DFT results

We ran ωB97M-V/SMD//B3LYP-D4 with no outer waters on [Si(C2H3O2)2(OH)4]²⁻ dissolved in water (octahedral, singlet, ligand bound by 2 carboxyl O; ligand, in any protonation state: acetate) and found that its orbital energy of the HOMO is -9.628 eV, its LUMO eigenvalue (state may have diffuse character) is 0.963 eV, its implicit solvation energy is -860.1 kJ mol⁻¹ and its electric dipole moment with respect to the center of mass is 10.20 D. When [VOF4(H2O)]⁻ in aqueous solution (distorted octahedron, spin multiplicity 1) is calculated with ωB97M-V/SMD//B3LYP-D4 with no outer waters, the orbital energy of the HOMO is -11.733 eV, the LUMO eigenvalue (state may have diffuse character) is -0.947 eV, the implicit solvation energy is -257.7 kJ mol⁻¹ and the electric dipole moment with respect to the center of mass is 4.50 D. We ran ωB97M-V/SMD//B3LYP-D4 with no outer waters on [Co(HO2)(OH)(H2O)4](aq) (octahedral, quartet, ligand bound by 1 O, protonated at O; ligand, in any protonation state: peroxide) and found that its orbital energy of the HOMO is -8.666 eV, its LUMO eigenvalue (state may have diffuse character) is 0.599 eV, its implicit solvation energy is -208.2 kJ mol⁻¹ and its dipole magnitude is 13.05 D. When aqueous NH4⁺ (singlet) is calculated with ωB97M-V/SMD//B3LYP-D4 with no outer waters, the orbital energy of the HOMO is -17.940 eV, the LUMO eigenvalue (state may have diffuse character) is 1.040 eV, the implicit solvation energy is -344.5 kJ mol⁻¹ and the electric dipole moment with respect to the center of mass is 0.00 D. When [SiO(C6H4O2)(OH)2]²⁻ dissolved in water (tetrahedral, singlet, ligand bound by 1 phenolic O; ligand, in any protonation state: catecholate) is calculated with ωB97M-V/SMD//B3LYP-D4 with no outer waters, the orbital energy of the HOMO is -7.326 eV, the LUMO eigenvalue (state may have diffuse character) is 0.943 eV, the implicit solvation energy is -833.0 kJ mol⁻¹ and the electric dipole moment with respect to the center of mass is 14.10 D. We ran ωB97M-V/SMD//B3LYP-D4 with no outer waters on aqueous [CrCl(H2O)5]²⁺ (octahedral, quartet) and found that its orbital energy of the HOMO is -10.667 eV, its LUMO eigenvalue (state may have diffuse character) is -0.612 eV, its implicit solvation energy is -977.7 kJ mol⁻¹ and its electric dipole moment with respect to the center of mass is 10.46 D. When the [Al(H3SiO4)2(H2O)4]⁺ cation in water (octahedral, singlet, ligand bound by 2 O, protonated at O ×6; ligand, in any protonation state: silicate) is calculated with ωB97M-V/SMD//B3LYP-D4 with no outer waters, the orbital energy of the HOMO is -11.207 eV, the LUMO eigenvalue (state may have diffuse character) is 0.349 eV, the implicit solvation energy is -325.3 kJ mol⁻¹ and the electric dipole moment with respect to the center of mass is 3.22 D. When aqueous [VOCl(OH)2(H2O)]⁻ (trigonal bipyramidal, doublet) is calculated with ωB97M-V/SMD//B3LYP-D4 with no outer waters, the orbital energy of the HOMO is -9.163 eV, the LUMO eigenvalue (state may have diffuse character) is 0.733 eV, the implicit solvation energy is -293.3 kJ mol⁻¹ and the electric dipole moment with respect to the center of mass is 6.76 D. When [PbF2(OH)]⁻ in aqueous solution (three-coordinate pyramidal, singlet) is calculated with ωB97M-V/SMD//B3LYP-D4 with no outer waters, the orbital energy of the HOMO is -9.313 eV, the LUMO eigenvalue (state may have diffuse character) is 1.075 eV, the implicit solvation energy is -326.8 kJ mol⁻¹ and the electric dipole moment with respect to the center of mass is 12.19 D. We ran ωB97M-V/SMD//B3LYP-D4 with no outer waters on aqueous [Co(C2H3N3)(H2O)5]²⁺ (octahedral, quartet, ligand bound by 1 ring N, protonated at ring N; ligand, in any protonation state: 1,2,3-triazole) and found that its orbital energy of the HOMO is -10.374 eV, its LUMO eigenvalue (state may have diffuse character) is 0.444 eV, its implicit solvation energy is -812.7 kJ mol⁻¹ and its electric dipole moment with respect to the center of mass is 4.47 D. When the aqueous [Fe(C2H5N4)(OH)(H2O)4]³⁺ ion (octahedral, sextet, ligand bound by 1 ring N, protonated at ring N ×2; ligand, in any protonation state: 3-amino-1,2,4-triazole) is calculated with ωB97M-V/SMD//B3LYP-D4 with no outer waters, the orbital energy of the HOMO is -10.065 eV, the LUMO eigenvalue (state may have diffuse character) is -1.802 eV, the implicit solvation energy is -1712.9 kJ mol⁻¹ and the electric dipole moment with respect to the center of mass is 7.08 D. We ran ωB97M-V/SMD//B3LYP-D4 with no outer waters on the [Mg(C2H4NO2)(H2O)4]⁺ cation in water (octahedral, singlet, ligand bound by 1 amine N and 1 carboxyl O; ligand, in any protonation state: glycinate) and found that its orbital energy of the HOMO is -9.960 eV, its LUMO eigenvalue (state may have diffuse character) is 0.453 eV, its implicit solvation energy is -435.7 kJ mol⁻¹ and its electric dipole moment with respect to the center of mass is 21.77 D. We ran ωB97M-V/SMD//B3LYP-D4 with no outer waters on [Zn(C4H4O5)(H2O)5](aq) (octahedral, singlet, ligand bound by 1 carboxyl O, protonated at alcohol O; ligand, in any protonation state: L-malate) and found that its orbital energy of the HOMO is -9.827 eV, its LUMO eigenvalue (state may have diffuse character) is 0.444 eV, its implicit solvation energy is -243.0 kJ mol⁻¹ and its dipole magnitude is 20.12 D. We ran ωB97M-V/SMD//B3LYP-D4 with no outer waters on aqueous [Ni(C3H6NO3)(H2O)4]⁺ (octahedral, triplet, ligand bound by 1 amine N and 1 carboxyl O, protonated at alcohol O; ligand, in any protonation state: L-serinate) and found that its orbital energy of the HOMO is -9.682 eV, its LUMO eigenvalue (state may have diffuse character) is 0.540 eV, its implicit solvation energy is -401.0 kJ mol⁻¹ and its electric dipole moment with respect to the center of mass is 16.92 D. We ran ωB97M-V/SMD//B3LYP-D4 with no outer waters on [Zn(C3H10N2)(H2O)4]²⁺ dissolved in water (octahedral, singlet, ligand bound by 2 amine N; ligand, in any protonation state: 1,3-diaminopropane) and found that its orbital energy of the HOMO is -9.996 eV, its LUMO eigenvalue (state may have diffuse character) is 0.402 eV, its implicit solvation energy is -840.6 kJ mol⁻¹ and its electric dipole moment with respect to the center of mass is 7.29 D. When [Ni(NH3)2(H2O)4]²⁺ dissolved in water (octahedral, S = 1) is calculated with ωB97M-V/SMD//B3LYP-D4 with no outer waters, the orbital energy of the HOMO is -10.132 eV, the LUMO eigenvalue (state may have diffuse character) is 0.459 eV, the implicit solvation energy is -873.0 kJ mol⁻¹ and the electric dipole moment with respect to the center of mass is 2.50 D.